Ru(dmpd)2 adsorbed on Ru(0001) precovered with 0.6 dmpd per nm², 1.59 nm² cell, dmpd: 2,4-dimethylpentadienyl by rev-vdW-DF2 => Bader charge on the adsorbate (net) -0.26 e, adsorption-induced work function shift Δφ -0.80 eV, upper end of the adsorbate's harmonic vibrational spectrum 3095 1/cm
Ru substituting for Al at the Σ5 (310)[001] symmetric tilt grain boundary in θ-CuAl2, 2.2 at/nm² of solute by DFT (r2SCAN) (remark: may include another fault beside the boundary) => shortest Ru–Al interatomic distance 2.53 Å, shortest Ru–Cu interatomic distance 2.65 Å, grain boundary expansion relative to the clean boundary, measured along the boundary normal -0.10 Å